Calculated properties

With transition-state theory on rev-vdW-DF2//r2SCAN+rVV10, we obtain for the reaction MoF6 → MoF5* + F* at a full inhibitor layer of acetic acid (bound by AcOH + OH* → C2H3O2* + H2O; 3.4 per nm²), less one molecule per cell, on a-SiO₂ slab with 4.1 surface OH per nm² (cell footprint 1.45 nm², gas pressure set to 10 Pa) (remark: not checked against measurements; an unconfirmed saddle; one patch of a glass that a learned potential made; the slab has a lower form; with estimated vibrations) a log10 of the rate constant of the reaction from the adsorbed state in s⁻¹ (400 °C) of 4.4. With transition-state theory on rev-vdW-DF2//r2SCAN+rVV10, we obtain for the reaction AlCl3 → AlCl2* + Cl* at a full inhibitor layer of (dimethylamino)trimethylsilane (bound by SiMe3(NMe2) → SiC5H14N* + ½ H2; 1.9 per nm²), less one molecule per cell, on clean (0001) surface of ruthenium (cell footprint 1.57 nm², gas pressure set to 10 Pa) (remark: not checked against measurements; an unconfirmed saddle; with estimated vibrations) a log10 of the rate constant of the reaction from the adsorbed state in s⁻¹ (250 °C) of 12.1.